With DFT-PBEsol, we obtain for a neutral copper-on-aluminum antisite defect (next to 4 Cu and 8 Pt) in monoclinic Pt5AgCu3Al3 (space group P2/m) (24-atom cell) a mean outward displacement of first-shell atoms from the defect site of -0.003 Å and a largest displacement of a host atom of 0.074 Å.
With HSE06@PBE, we obtain for the (11-20) surface plane of rhombohedral BaSrNF (space group R3m) (7.7 Å film) a calculated band-gap energy of 1.50 eV.